DFT results

PET-OMAD-S (machine-learned potential) gives TaNbN2 (P2/m) a volume of 10.5 Å³ per atom. GGA-PBE predicts that Hf5FeSb2 (I4/mcm, tetragonal) has a largest spin moment on one atom of 0.000 μB.